Simulation summary

Task: estimate the rev-vdW-DF2 result for CdSnS2 in P4mm (at 0.5 GPa) (remark: doubtful).
Answer: density of states within about 0.2 eV of the Fermi level 0.159 states/eV per atom